Computed values

| Compound | Symmetry | Case | Method | Calculated band gap in LDA [eV] |
|---|---|---|---|---|
| GeO6SrTe | P312 | compare: elements | LDA | 3.33 |
| AlCZr2 MAX phase | P63/mmc | compare: mixture | LDA | 0.00 |